Computed values

crystal & symmetry & system & functional & remark & electron effective mass m* [m₀] \\
\hline
Fr4K2ICl5 & P-3m1 & at 4 GPa & PBEsol & - & 0.38 \\
CO2 & Pa-3, no. 205 & under 1 GPa & HLE17 & doubtful & 1.02 \\
BeZnSe2 & Cm, no. 8 & under uniaxial strain of +0.8% in the [010] direction & r2SCAN & - & 0.19 \\
Mg6SeS2Te3 & P31m, no. 157 & +1% biaxial strain parallel to (0001), zero out-of-plane strain & r2SCAN & - & 0.25 \\
RbKCu4Cl4I2 & Pm & - & r2SCAN & - & 0.41 \\
Ag2CdSiSe3Te & Cm, no. 8 & under 1.5 GPa & r2SCAN & - & 0.12 \\
C3H5NTe2 & P-1, no. 2 & - & LDA & - & 0.90 \\
GeS2 & P42/nmc, no. 137 & - & HSE06+D3 & - & 0.26 \\
CaGeAs2O8 & C2/m, no. 12 & - & r2SCAN & - & 0.45 \\
CBrN & Pmmn & - & r2SCAN+D3(BJ) & - & 0.73 \\
AsSBr & P-1, no. 2 & - & vdW-DF & doubtful: the cells may differ in a second way, such as a distortion that only some of them made, so their differences needn't come from the stated change & 0.36 \\
BaSCl & C2/m & - & WC & - & 0.86 \\
Ca4SnSiO8 & Cmmm & - & r2SCAN & - & 0.43 \\
scheelite-type SrMoO4 & - & under 16 GPa & vdW-DF2 & - & 2.97 \\
RbPbP & P63mc, no. 186 & cell parameters taken from RbPbAs & PBEsol & - & 0.33 \\
CsAuTe & Cmcm, no. 63 & - & N12 & doubtful & 0.49 \\